Simulation summary

Compound & Case & Functional & Remark & Result \\
\hline
amorphous Al2O3 with 7.2 OH per nm² & surface O atom (bonded to 3 Al; accepting an H bond from O; 2.9 Å below the adsorbate-free surface's top heavy atom) beside intact adsorbed pyrrole, coverage 0.90 per nm² & PBEsol ΔSCF on r2SCAN+rVV10 geometries & one small patch, and a learned potential made the glass; the surface is metastable, as it has a lower form; a bond of the surface opens & O 1s binding energy (referenced to the vacuum level of the adsorbate-free surface, calibrated to one measured line) 536.02 eV; O 1s chemical shift referenced to the substrate's own O 1s line -0.02 eV \\
hydroxylated monoclinic HfO2 (-111) facet with 2.3 terminal OH and 2.3 μ-OH groups per nm² & surface O atom (bonded to 3 Hf, and to Hf of the adsorbate; 1.3 Å below the adsorbate-free surface's top heavy atom) beside intact adsorbed HfBr4, surface coverage 0.76 nm⁻² & r2SCAN ΔSCF on r2SCAN+rVV10 geometries & its lab check passed, but had no case like this; at best metastable, as a reacted form is lower; a bond of the surface opens & O 1s binding energy (referenced to the vacuum level of the adsorbate-free surface, calibrated to one measured line) 535.47 eV; O 1s chemical shift referenced to the substrate's own O 1s line 0.27 eV; O 1s initial-state shift vs. the substrate line 0.34 eV; relaxation contribution to the O 1s chemical shift with respect to the substrate peak -0.07 eV \\
amorphous SiO2 with a surface OH density of 4.1 nm⁻² & O atom (in CO2; bonded to C, and to Si of the surface; accepting an H bond from O) of reacted CO2 (inserted into a surface Si-O bond), surface coverage 0.69 nm⁻² & r2SCAN ΔSCF on r2SCAN+rVV10 geometries & its lab check passed, but had no case like this; one small patch, and a learned potential made the glass; the surface is metastable, as it has a lower form; other products may be lower & O 1s binding energy (referenced to the vacuum level of the adsorbate-free surface, calibrated to one measured line) 539.53 eV; O 1s chemical shift referenced to the substrate's own O 1s line 1.32 eV; O 1s initial-state shift vs. the substrate line 1.24 eV; relaxation contribution to the O 1s chemical shift with respect to the substrate peak 0.08 eV \\
clean RuAl(110) surface & O atom (bonded to Mo, and to Al and 2 Ru of the surface) of intact adsorbed MoOCl4, surface coverage 1.00 nm⁻² & PBEsol ΔSCF on r2SCAN+rVV10 geometries & its lab check passed, but had no case like this; at best metastable, as a reacted form is lower & O 1s core-level binding energy relative to E_F (calibrated against one experimental peak) 531.38 eV \\
ZrO2(-111) (monoclinic, clean surface) & O atom (bonded to H and C, and to Zr of the surface; donating an H bond to O) of intact adsorbed iPrOH, surface coverage 0.75 nm⁻² & HSE06 ΔSCF on r2SCAN+rVV10 geometries & its lab check passed, but had no case like this & O 1s binding energy (referenced to the vacuum level of the adsorbate-free surface, calibrated to one measured line) 537.57 eV; O 1s chemical shift referenced to the substrate's own O 1s line 2.39 eV \\
pristine Mo(110) & O atom (bonded to C, and to 2 Mo of the surface; one of 2 alike) of intact adsorbed W(CO)6, surface coverage 0.89 nm⁻² & RPBE ΔSCF on r2SCAN+rVV10 geometries & its lab check passed, but had no case like this; partly dissociated, with a bond stretched by over 18% & O 1s core-level binding energy relative to E_F (calibrated against one experimental peak) 531.18 eV \\
amorphous InGaZnO4 with 6.9 OH per nm² & O atom (in HMoO3; bonded to H and Mo; accepting an H bond from O, donating an H bond to O) of the adsorbed product of the step O-MoO2Cl* + H2O → O-MoO2(OH)* + HCl (earlier: MoO2Cl2 binds at O-H and loses Cl as HCl), coverage 0.86 per nm² & r2SCAN ΔSCF on r2SCAN+rVV10 geometries & its lab check passed, but had no case like this; one small patch, and a learned potential made the glass; the surface is metastable, as it has a lower form; the product may have lower forms & O 1s binding energy (referenced to the vacuum level of the adsorbate-free surface, calibrated to one measured line) 536.47 eV; O 1s chemical shift referenced to the substrate's own O 1s line 1.92 eV; O 1s initial-state shift vs. the substrate line 1.20 eV; relaxation contribution to the O 1s chemical shift with respect to the substrate peak 0.72 eV \\
bare Cu(111) & O atom (in Cl2OP; bonded to P, and to Cu of the surface) of reacted POCl3 (split into Cl2OP (on Cu) and Cl (on Cu)), coverage 1.14 per nm² & r2SCAN ΔSCF on r2SCAN+rVV10 geometries & its lab check passed, but had no case like this; other products may be lower & O 1s core-level binding energy relative to E_F (calibrated against one experimental peak) 530.40 eV \\
bare Al(111) & O atom (in MoO2; bonded to Mo, and to 2 Al of the surface; one of 2 alike) of the adsorbed product of the step MoO2Cl* → MoO2* + Cl* (earlier: MoO2Cl2 dissociates at its bond to Cl), coverage 0.91 per nm² & RPBE ΔSCF on r2SCAN+rVV10 geometries & its lab check passed, but had no case like this; the product may have lower forms & O 1s core-level binding energy relative to E_F (calibrated against one experimental peak) 530.12 eV \\
pristine Ru(0001) & O atom (in C6H5CoO; bonded to C, and to Ru of the surface) of reacted CoCp(CO)2 (split into C6H5CoO (on Ru) and CO (on Ru)), surface coverage 0.99 nm⁻² & r2SCAN ΔSCF on r2SCAN+rVV10 geometries & its lab check passed, but had no case like this; other products may be lower & O 1s core-level binding energy relative to E_F (calibrated against one experimental peak) 530.88 eV \\
bare Si(100) in the p(2×2) buckled-dimer reconstruction & O atom (in C5O5W; bonded to C; O-C 1.14 Å) of reacted W(CO)6 (split into C5O5W (on Si) and CO (on Si)), surface coverage 0.85 nm⁻² & r2SCAN ΔSCF on r2SCAN+rVV10 geometries & its lab check passed, but had no case like this; other products may be lower; less sure, as electrons probably drifted into a level that the hole pulls down & O 1s binding energy (referenced to the vacuum level of the adsorbate-free surface, calibrated to one measured line) 538.61 eV \\